First-principles data

Q: What does LDA on r²SCAN+rVV10 geometries give for an isolated slab with 5 metal-atom layers built from bulk ferroelectric Pca21 ZrO2 in the (111) orientation (top and bottom surfaces each with 6 adsorbed H2O per 46 Å² cell, polar direction c) (remark: not checked against measurements; some molecules are loosely bound and turn easily; sensitive to the arrangement of H)?
A: The E_vac at the face with positive polarisation charge referenced to E_vac at the face with negative polarisation charge is -2.59 eV.